{"compound": "aminated (001) surface of monoclinic HfO2 with bridging NH2 and OH densities of 3.8 and 3.8 nm⁻², respectively", "system": "reaction N-H* + HfCl4 → N-HfCl3* + HCl, lateral cell area 1.06 nm², under 10 Pa of gas", "method": "transition-state theory on r2SCAN+rVV10", "remark": "this method missed its lab check on sticking probabilities; the slab has a lower form; with estimated vibrations", "log10 of the net rate per site in s⁻¹ at 150 °C, ignoring competing reactions": -3.0, "log10 of the net rate per site in s⁻¹ at 250 °C, ignoring competing reactions": 0.0, "log10 of the net rate per site in s⁻¹ at 350 °C, ignoring competing reactions": 2.0, "log10 of the net rate per site in s⁻¹ at 450 °C, ignoring competing reactions": 3.4}
{"compound": "a-Al2O3 (7.2 OH/nm²)", "system": "reaction [C6H5N]H* + InCp → [C6H5N]In* + CpH (InCp = (cyclopentadienyl)indium) at a full inhibitor layer of aniline (bound by aniline + OH* → C6H6N* + H2O; 4.5 per nm²), less one molecule per cell,, surface cell area 1.11 nm²", "method": "optB88-vdW//r2SCAN+rVV10", "remark": "not checked against measurements; one patch of a glass that a learned potential made; the slab has a lower form", "apparent activation energy relative to the separated reactants [eV]": 0.76, "activation energy from the adsorbed state [eV]": 1.31, "reaction energy to the adsorbed products, relative to the separated reactants [eV]": 0.15, "reaction energy from the separated reactants to the separated products [eV]": 0.78}
{"compound": "clean tungsten (110) surface", "system": "reaction [C4H9S]* + AlCl3 → Cl* + [C4H9S]AlCl2* at a full inhibitor layer of butanethiol (bound by BuSH → C4H9S* + ½ H2; 6.1 per nm²), lateral cell area 1.48 nm², under 10 Pa of gas", "method": "transition-state theory on r2SCAN+rVV10", "remark": "not checked against measurements; from a constrained structure, not a true saddle; the top may be a constrained point on the way into the layer; with estimated vibrations", "log10 of the first-order pre-exponential factor for reaction of the adsorbed species in s⁻¹ at 250 °C": 12.8, "log10 of the rate constant from the adsorbed state in s⁻¹ at 250 °C": -15.3}
{"compound": "clean copper (111) surface", "system": "HfCl4 adsorbed on a full inhibitor layer of benzoic acid (bound by PhCOOH → C7H5O2* + ½ H2; 5.4 per nm²), less one molecule per cell,, lateral cell area 1.48 nm², under 10 Pa of gas", "method": "transition-state theory on r2SCAN+rVV10", "remark": "not checked against measurements; with estimated vibrations", "log10(θ) at adsorption-desorption equilibrium for the intact molecule, 250 °C, reactions ignored": -9.9}
{"compound": "(101) face of α-cristobalite (SiO2) bearing 4.9 single silanol groups per square nanometer", "system": "HfCl4 adsorbed on a full inhibitor layer of (dimethylamino)trimethylsilane (bound by SiMe3(NMe2) + H* → SiC3H9* + C2H7N; 2.5 per nm²), surface cell area 1.63 nm²", "method": "optB88-vdW//r2SCAN+rVV10", "remark": "not checked against measurements", "molecular ΔE_ads (negative for binding) [eV]": -0.51}
{"compound": "pristine TiN(100)", "system": "reaction Ru(tmm)(CO)3 → Ru(tmm)(CO)2* + CO* (Ru(tmm)(CO)3 = tricarbonyl(trimethylenemethane)ruthenium) at a full inhibitor layer of phenylphosphonic acid (bound by PhPO3H2 → PC6H6O3* + ½ H2; 4.5 per nm²), less one molecule per cell,, lateral cell area 1.78 nm², under 10 Pa of gas", "method": "transition-state theory on optB88-vdW//r2SCAN+rVV10", "remark": "not checked against measurements; a higher saddle may lie on the way; from a constrained structure, not a true saddle; with estimated vibrations", "log10 of the net rate per site in s⁻¹ at 150 °C, ignoring competing reactions": -26.8, "log10 of the net rate per site in s⁻¹ at 250 °C, ignoring competing reactions": -22.1, "log10 of the net rate per site in s⁻¹ at 350 °C, ignoring competing reactions": -18.9}
{"compound": "clean cobalt (0001) surface", "system": "reaction HfCl4 → HfCl3* + Cl* at a full inhibitor layer of ethanol (bound by EtOH → C2H5O* + ½ H2; 5.4 per nm²), less one molecule per cell,, lateral cell area 1.47 nm², under 10 Pa of gas", "method": "transition-state theory on r2SCAN+rVV10", "remark": "not checked against measurements; from a constrained structure, not a true saddle; the inhibitors move aside, over an unknown barrier; the reference layer relaxed to a lower form; the top may be a constrained point on the way into the layer; with estimated vibrations", "log10 of the net rate per site in s⁻¹ at 150 °C, ignoring competing reactions": -1.4, "log10 of the net rate per site in s⁻¹ at 250 °C, ignoring competing reactions": -1.2, "log10 of the net rate per site in s⁻¹ at 350 °C, ignoring competing reactions": -1.2}
{"compound": "clean molybdenum (110) surface", "system": "reaction [C4H9S]* + Si(NCO)4 → NCO* + [C4H9S]Si(NCO)3 at a full inhibitor layer of butanethiol (bound by BuSH → C4H9S* + ½ H2; 5.9 per nm²), less one molecule per cell,, lateral cell area 1.54 nm², under 10 Pa of gas", "method": "transition-state theory on optB88-vdW//r2SCAN+rVV10", "remark": "not checked against measurements; from a constrained structure, not a true saddle; the separated products may be too high; the top may be a constrained point on the way into the layer; with estimated vibrations", "log10 of the net rate per site in s⁻¹ at 150 °C, ignoring competing reactions": -14.6, "log10 of the net rate per site in s⁻¹ at 250 °C, ignoring competing reactions": -13.0, "log10 of the net rate per site in s⁻¹ at 350 °C, ignoring competing reactions": -11.9}
{"compound": "Si0.5Ge0.5(100):OH,H with OH on Si and H on Ge in each dimer, alternating sides along the row", "system": "reaction O-H* + HfCl4 → O-HfCl3* + HCl, lateral cell area 1.22 nm², under 10 Pa of gas", "method": "transition-state theory on ωB97M-V//r2SCAN+rVV10", "remark": "r2SCAN+rVV10 missed its lab check on sticking probabilities; one random arrangement of the alloy", "log10 of the net rate per site in s⁻¹ at 150 °C, ignoring competing reactions": 3.4, "log10 of the net rate per site in s⁻¹ at 250 °C, ignoring competing reactions": 3.8, "log10 of the net rate per site in s⁻¹ at 350 °C, ignoring competing reactions": 3.4, "log10 of the net rate per site in s⁻¹ at 450 °C, ignoring competing reactions": 3.0}
{"compound": "disordered RuO2 layer on Ru(0001), with 3.8 OH per nm² (a model of ruthenium's native oxide), carrying the product of WF6 → WF5* + F* (with further changes of bonds)", "system": "reaction WF5* + H2 → WHF4* + HF, lateral cell area 1.57 nm², under 10 Pa of gas", "method": "transition-state theory on r2SCAN+rVV10", "remark": "not checked against measurements; one patch of a glass that a learned potential made; the precursor's own reaction is doubtful", "lg(k_des/s⁻¹) for gaseous product desorption, T = 250 °C": 12.3, "log10 of the fraction of impinging molecules that react at 250 °C": -17.5}
{"compound": "amorphous MoO3 with 4.1 OH/nm² (model of the native oxide on Mo)", "system": "MoO2Cl2 adsorbed on a full inhibitor layer of pyridine (bound by pyridine → C5H4N* + H*; 2.0 per nm²), lateral cell area 1.46 nm², under 10 Pa of gas", "method": "transition-state theory on HSE06-D3(BJ)//r2SCAN+rVV10", "remark": "not checked against measurements; a structure isn't fully relaxed; its electronic state is in doubt; one patch of a glass that a learned potential made; with estimated vibrations", "log10(θ) at adsorption-desorption equilibrium for the intact molecule, 400 °C, reactions ignored": -2.4}
{"compound": "amorphous Si3N4 with 4.3 NH2 and 4.3 NH per nm², carrying the product of N-H* + Ru(cymene)(chd) → N-Ru(cymene)(chd·H)*", "system": "H2 adsorbed, lateral cell area 1.16 nm², under 10 Pa of gas", "method": "transition-state theory on rev-vdW-DF2//r2SCAN+rVV10", "remark": "not checked against measurements; one patch of a glass that a learned potential made; the reference surface relaxed to a lower form; the slab has a lower form", "log10(θ) at adsorption-desorption equilibrium for the intact molecule, 250 °C, reactions ignored": -8.5}
{"compound": "bare Ru(0001)", "system": "tris(acetylacetonato)ruthenium adsorbed on a full inhibitor layer of butanethiol (bound by BuSH → C4H9S* + ½ H2; 5.7 per nm²), less one molecule per cell,, 1.57 nm² cell, gas at 10 Pa", "method": "transition-state theory on r2SCAN+rVV10", "remark": "not checked against measurements; with estimated vibrations", "log10(θ) at adsorption-desorption equilibrium for the intact molecule, 250 °C, reactions ignored": -7.9}
{"compound": "amorphous WO3 with 4.1 OH per nm² (a model of tungsten's native oxide)", "system": "MoO2Cl2 adsorbed on a full inhibitor layer of butylphosphonic acid (bound by BuPO3H2 + OH* → PC4H10O3* + H2O; 1.4 per nm²), 1.46 nm² cell", "method": "transition-state theory on ωB97M-V//r2SCAN+rVV10", "remark": "not checked against measurements; one patch of a glass that a learned potential made; with estimated vibrations", "log10 of the molecular desorption rate constant in s⁻¹ at 250 °C": 12.4}
{"compound": "hydroxylated m-ZrO2(-111), bridging OH coverage 4.5 nm⁻²", "system": "reaction O-H* + MoO2(acac)2 → O-MoO(OH)(acac)2* (MoO2(acac)2 = bis(acetylacetonato)dioxomolybdenum), surface cell area 1.33 nm²", "method": "HSE06-D3(BJ)//r2SCAN+rVV10", "remark": "not checked against measurements; other bonds change too", "reaction energy to the adsorbed products relative to the separated reactants (annealed surface) [eV]": -2.15}